compound & system & method & remark & result \\
\hline
hydroxylated monoclinic HfO2(-111), with 2.3 terminal OH and 2.3 bridging OH per nm² & C atom (bonded to 3 C and Ru; one of 3 alike) of intact adsorbed (2,4-dimethylpentadienyl)(ethylcyclopentadienyl)ruthenium, coverage 0.76 per nm² & r2SCAN+rVV10 & - & shortest C–C bond 1.43 Å; maximum C–C bond length 1.50 Å; bond distance R(C–Ru) 2.16 Å; z coordinate relative to the highest non-hydrogen atom of the slab without adsorbate 2.9 Å \\
amorphous SiO2 & reaction Si-O + HBr → Si-Br + H-O of one molecule with one Si-O bond, at one 1.6 Å bond picked as typical, with the attacked Si bonded to 4 O, and the leaving O to 2 Si at an angle of 165° to the bond & r2SCAN on r2SCAN+rVV10 geometries & barely checked against measurements; a learned potential made the glass; probably about 0.2 eV too low, to judge by coupled cluster on molecules; the attacked bond doesn't fully break & TS energy (relative to the isolated molecule and bare glass) 2.09 eV; transition-state energy above the molecule's lowest state beside the bond 2.24 eV \\